DFT results

According to rev-vdW-DF2, subsurface oxygen occupying an interstitial position in Si-terminated NbSi2(10-12) (O coverage 9.8 atoms/nm² (10 per cell), most weakly bound atom at its most stable subsurface site within 2.15 Å of the surface, the rest staying adsorbed) (remark: this method missed its lab check on pure metals; the layer reconstructs the surface, and other reconstructions may be lower; metastable, as a structure with another adatom moved lies lower; reference state: metastable, as a structure with one of the layer's atoms under the surface lies lower) has an energy relative to adsorbed O of 0.27 eV.